DFT results

With DFT (PBEsol), we obtain for YNbO4 (space group P-4m2) (at 4 GPa) a hole mass (harmonic mean over directions) of 1.384 m_e.
With DFT (PBE), we obtain for chalcostibite CuSbS2 (under biaxial strain of +1.6% in the (001) plane, other dimensions fixed) a hole mass (harmonic mean over directions) of 2.768 m_e, an energy relative to the unstrained cell of 3.418 meV/atom and a mean in-plane stress, positive in tension of 1.687 GPa.
Calculations on a free-standing 2D crystal of ordered MoSe0.5S1.5 (uniaxially strained by +2.4% along a shortest lattice vector) with GFN1-xTB (tight binding) yield a hole mass (harmonic mean over directions) of 1.231 m_e, an energy relative to the unstrained cell of 4.105 meV/atom and a uniaxial stress, positive in tension of 1.696 N/m.
With RPBE, we obtain for Be2ZnCd3SSe5 (space group P3m1) a hole mass (harmonic mean over directions) of 0.374 m_e.
Calculations on InAl5Sb6 (space group #157) (+2.4% isotropic strain within the (10-10) plane) with AM05 yield a hole mass (harmonic mean over directions) of 0.136 m_e, an energy relative to the unstrained cell of 11.30 meV/atom and a mean in-plane stress, positive in tension of 2.411 GPa.
With DFT (PBEsol), we obtain for MgCd3Te4 (space group Amm2) a hole mass (harmonic mean over directions) of 0.187 m_e.
With DFT (r2SCAN), we obtain for a free-standing 2D crystal of GeSnS2Se2 (uniaxially strained by -1.2% along a shortest lattice vector) a hole mass (harmonic mean over directions) of 0.422 m_e, an energy relative to the unstrained cell of 1.345 meV/atom and a uniaxial stress, positive in tension of -0.917 N/m.
With DFT (PBE), we obtain for GeBi2Te4 (space group #166) (pressurized to 3 GPa) a hole mass (harmonic mean over directions) of 0.037 m_e.
Calculations on Pb2HfSnO6 (space group #123) with DFT (r2SCAN) (remark: doubtful) yield a hole mass (harmonic mean over directions) of 1.635 m_e.
With rev-vdW-DF2, we obtain for ordered W0.25Mo0.75S2 (space group #25) (under biaxial strain of +1.5% in the (010) plane, other dimensions fixed) a hole mass (harmonic mean over directions) of 0.715 m_e, an energy relative to the unstrained cell of 6.461 meV/atom and a mean in-plane stress, positive in tension of 3.999 GPa.
With LAK, we obtain for NaIO2H2 (space group #63) (remark: doubtful) a hole mass (harmonic mean over directions) of 1.117 m_e.
Calculations on HfZr2TiO8 (space group #121) (+1% uniaxial strain parallel to [110]) with DFT (r2SCAN) yield a hole mass (harmonic mean over directions) of 1.706 m_e, an energy relative to the unstrained cell of -0.124 meV/atom and a uniaxial stress, positive in tension of -0.273 GPa.
With DFT (PBEsol), we obtain for Ga5ScN6 (space group #146) a hole mass (harmonic mean over directions) of 0.551 m_e.
Calculations on vacancy-ordered double perovskite Rb2SnBr6 with DFT (PBEsol) (remark: doubtful) yield a hole mass (harmonic mean over directions) of 1.054 m_e.
Calculations on CsPbIClBr (space group #47) (+3% [010]/[100] shear strain) with DFT (PBEsol) yield a hole mass (harmonic mean over directions) of 0.140 m_e, an energy relative to the unstrained cell of 0.723 meV/atom and a shear stress of 0.185 GPa.
With AM05, we obtain for Ta2O5 (space group #65) a hole mass (harmonic mean over directions) of 2.188 m_e.